crystal; symmetry; case; theory; remark; result
HfSn2SSe5; Cm; sheet, 2 layers; DFT (LDA); doubtful; electron affinity 5.96 eV
monoclinic Hf₂ZrTiS₈; P2/m, #10; -; r2SCAN+rVV10; -; theoretical band gap 0.76 eV